Computed values

In-Zn-O in the amorphous phase (In:Zn at. ratio 5:1), In atom (neighbours O at 2.06, 2.14, 2.18 and 2.24 Å; nearest metal In at 3.29 Å; 1.95 Å from the defect) with the most spin in its sphere at an O vacancy with one H 2.5 Å away (charge 0; as H on metal; the missing O was bonded to 3 In and 1 Zn; the metals nearest to the vacant site are In at 2.0 Å, In at 2.4 Å, In at 2.5 Å, In at 2.5 Å and Zn at 3.7 Å) | LAK on r²SCAN geometries (remark: not checked against measurements; a learned potential made the glass; it may ionize in a larger cell; the isotropic part lacks core polarization; this form is never the stable one in HSE06) | isotropic ¹¹⁵In hyperfine coupling: 3497 MHz | principal ¹¹⁵In hyperfine value (smallest in size): 3402 MHz | principal ¹¹⁵In hyperfine value (middle in size): 3407 MHz | principal ¹¹⁵In hyperfine value (largest in size): 3682 MHz
amorphous In-Ga-Zn oxide (In:Ga:Zn = 1:2:1), In atom (neighbours O at 2.11, 2.12, 2.14 and 2.18 Å; H at 1.98 Å; nearest metal Ga at 3.18 Å; 1.98 Å from the defect) at an O vacancy holding one H (charge 0; as H on metal; the missing O was bonded to 1 In, 1 Ga and 1 Zn; nearest metals Zn at 1.7 Å, Ga at 2.0 Å, In at 2.6 Å, Ga at 3.1 Å and Ga at 3.3 Å) | HSE06 on r²SCAN geometries (remark: not checked against measurements; a learned potential made the glass; it may ionize in a larger cell; this method's Ga and In couplings were 30 to 70% too small in two measured radicals; the isotropic part lacks core polarization; this form is never the stable one in HSE06) | isotropic ¹¹⁵In hyperfine coupling: 1090 MHz | principal ¹¹⁵In hyperfine value (smallest in size): 1065 MHz | principal ¹¹⁵In hyperfine value (middle in size): 1067 MHz | principal ¹¹⁵In hyperfine value (largest in size): 1137 MHz